First-principles data

Calculations on HfSi2N4 [No. 14] with r2SCAN+rVV10 yield a D_calc of 6.27 g cm⁻³, an E_hull (compound itself excluded from the hull) of 76 meV/atom and a cohesive energy (E_coh) of 6.54 eV/atom. Calculations on the pseudowollastonite-type BaGeO3(10-1) surface with r2SCAN yield a surface formation energy of 0.55 J/m². With r2SCAN, we obtain for Mn2SnGe [No. 11] (remark: the magnetic order is undecided) a largest atom-resolved magnetic moment of 3.70 μB, a magnetic polarization J of 1.00 T, an abs((N_↑ − N_↓)/(N_↑ + N_↓)) at E_F of 20 % and a ferromagnetic stabilization energy relative to the lowest competing magnetic order of 0.0 meV per magnetic atom. Calculations on AgCuCdGeSe4 [No. 82] with DD-r2SCANH with spin-orbit coupling yield a computed electronic band gap of 0.59 eV. Calculations on the (331) surface of Heusler Pd2TiSn [Fm-3m] with r2SCAN yield a work function of 4.53 eV. Calculations on SrRh2Ge4 [No. 123] with r2SCAN yield a volume per atom of 20.5 Å³ per atom. Calculations on Ti2VO6 [No. 14] with r2SCAN+U yield a bulk modulus of 224 GPa. With r2SCAN, we obtain for Li6LaAs3 [P1] a formation energy from the elements of -0.96 eV/atom. Calculations on CuThZrN3 [No. 62] (without spin polarization) with r2SCAN yield a volume per atom of 13.0 Å³ per atom. Calculations on TeSeO [No. 14] with r2SCAN+rVV10 yield a total magnetic moment per atom of 0.00 μB per atom. With r2SCAN, we obtain for Heusler Co2FeGe a shear modulus of 103 GPa and a Young's modulus (Y) of 265 GPa. Calculations on VO2 [No. 129] (double counting: following, bands: r2scan, kelvin: 600) with r2SCAN+DMFT at 600 K yield a magnetic-ion character at the poorer band edge in DMFT, set to 0 if gapless or if a wide band determines the gap of 88 %. With r2SCAN+U+rVV10, we obtain for BiCoMn2O6 [No. 26] a D_calc of 7.17 g cm⁻³, an E_hull (compound itself excluded from the hull) of 37 meV/atom and a DOS at the Fermi level of 0.11 per eV per atom. Calculations on RbKZrCl3F3 [P-3] with HSE06 yield a computed electronic band gap of 6.12 eV. With r2SCAN+U, we obtain for NbW3O8 [Fmmm] a bulk modulus of 251 GPa. Experimentally, NbS4 (amorphous) has a density of 3.38 g/cm³ (mechanochemically prepared powder, gas pycnometry). Calculations on NbS4 [P-1] with r2SCAN+rVV10 yield a D_calc of 3.10 g cm⁻³ and a cohesive energy (E_coh) of 4.54 eV/atom. Calculations on Sr3SnOS4 [Cmc21] with r2SCAN yield a volume per atom of 24.5 Å³ per atom. Calculations on the (100) surface of Ti4MoNi3 [P4/mmm] (no spin) with r2SCAN yield a surface formation energy of 2.35 J/m². Calculations on BaMg2P2 [No. 164] with r2SCAN yield a total magnetic moment per atom of 0.00 μB per atom. Calculations on Ag3VO4 [R-3] with r2SCAN yield a bulk modulus of 68 GPa. With r2SCAN+U+rVV10, we obtain for InCrBr7 [No. 2] a volume per atom of 29.5 Å³ per atom. With r2SCAN, we obtain for ZrTi2C [No. 12] a formation energy from the elements of -0.53 eV/atom. With r2SCAN, we obtain for GaGeSi2N5 [P21/c] a formation energy from the elements of -0.79 eV/atom. Calculations on the (001) surface of CsBaBi [Pnma] with r2SCAN+rVV10 yield a surface formation energy of 0.41 J/m². With r2SCAN, we obtain for Rh5B2 [No. 187] (without spin polarization) a D_calc of 10.75 g cm⁻³, a cohesive energy (E_coh) of 5.74 eV/atom and a DOS at the Fermi level of 1.039 per eV per atom. Calculations on Y3MgSn2 [P4/mmm] with r2SCAN yield a volume per atom of 27.4 Å³ per atom. Calculations on Cu4(SO4)Te [No. 2] with r2SCAN+rVV10 (remark: the magnetic order is undecided) yield a largest atom-resolved magnetic moment of 0.71 μB, a magnetic polarization J of 0.05 T, an abs((N_↑ − N_↓)/(N_↑ + N_↓)) at E_F of 1 % and a ferromagnetic stabilization energy relative to the lowest competing magnetic order of 0.0 meV per magnetic atom. With r2SCAN+rVV10, we obtain for WBi [No. 156] a volume per atom of 25.7 Å³ per atom. Experimentally, TaN (phase not stated) has a formation enthalpy of -1.26 eV/atom (298 K). With r2SCAN, we obtain for TaN [No. 194] a formation energy from the elements of -1.30 eV/atom. With G₀W₀@HSE06, we obtain for Fe2GaVO6 [No. 146] (start: HSE06) a G₀W₀(HSE06) fundamental gap of 2.23 eV, a smallest direct QP gap between same-spin bands from one-shot GW on HSE06 of 2.31 eV, a CBM spin splitting ΔE_CBM (G₀W₀/HSE06) of 1.76 eV and a valence band edge spin splitting (HSE06+G0W0) of 1.76 eV. With r2SCAN, we obtain for ZnP2S6 [I-42d] a volume per atom of 22.7 Å³ per atom. Calculations on Zr3CoZn [Cmc21] with r2SCAN (remark: the magnetic order is undecided) yield a total magnetic moment per atom of 0.00 μB per atom.